Simulation summary

[DFT (r2SCAN)] Ga4AlN5 in I-4, No. 82: frequency of the lowest Γ-point optical mode (negative values denote imaginary frequencies) = 198.3 cm^-1
[DFT (r2SCAN)] BaAg2SiS4 in I222, No. 23, on the lattice of BaAg2SiSe4: frequency of the lowest Γ-point optical mode (negative values denote imaginary frequencies) = 29.37 cm^-1
[DFT (PBEsol)] TlGa2AlAs4 in I-42m, No. 121: frequency of the lowest Γ-point optical mode (negative values denote imaginary frequencies) = 51.91 cm^-1
[DFT (PBEsol)] Ti2CB in P-3m1, No. 164: frequency of the lowest Γ-point optical mode (negative values denote imaginary frequencies) = 123.6 cm^-1, ab-plane electron-phonon resistivity at 300 K = 10.17 micro-ohm cm, c-axis ρe-ph at 300 K = 29.88 micro-ohm cm, dimensionless electron–phonon coupling λel-ph = 0.285, mean free path le of conduction electrons at 300 K = 11.42 nm
[DFT (r2SCAN)] Mn2FeAl3 in P4/mmm, No. 123 (remark: doubtful): frequency of the lowest Γ-point optical mode (negative values denote imaginary frequencies) = 147.2 cm^-1
[DFT (PBEsol)] Nb5Ni in Cmmm: frequency of the lowest Γ-point optical mode (negative values denote imaginary frequencies) = 99.86 cm^-1
[DFT (r2SCAN)] Co3Ag2Ni3 in P3m1, No. 156: frequency of the lowest Γ-point optical mode (negative values denote imaginary frequencies) = 34.99 cm^-1
[DFT (LDA)] Cd2HgS2Te in Imm2, No. 44, +1.5% biaxial strain in the (010) plane: frequency of the lowest Γ-point optical mode (negative values denote imaginary frequencies) = 30.06 cm^-1